DFT results

the reaction H2* → 2 H* on Mo(110) precovered with 10.7 O per nm², 1.12 nm² cell; harmonic transition-state theory on optB88-vdW//rev-vdW-DF2 (remark: the same calculation in rev-vdW-DF2 missed its lab check on clean surfaces' barriers; the layer rearranges into a lower form than its reference; the layer has a lower arrangement that the search missed); lg(k_rev/s⁻¹) at 300 °C, site-normalised, unit coverages: 6.1